First-principles data

Ca<sub>6</sub>ZnGa(100) slab (space group I4/mmm, no. 139), slab thickness = 7.8 Å by DFT-HSE06 -> calculated E<sub>g</sub> 0.00 eV
Mg<sub>3</sub>Au<sub>2</sub>Ag<sub>2</sub>(11-20) slab (space group R-3m, no. 166), slab thickness = 9.2 Å by DFT-r2SCAN (remark: doubtful) -> density of states within about 0.2 eV of the Fermi energy 0.288 states/eV per atom
Zn<sub>3</sub>S<sub>2</sub>Se(10-10) slab (space group P31m, no. 157), slab thickness = 11.5 Å by DFT (LDA) -> electron affinity 3.94 eV
VSn2S6 (space group R-3) by optB86b-vdW (remark: doubtful: it includes the strain energy of another functional's geometry) -> enthalpy of formation -0.64 eV atom⁻¹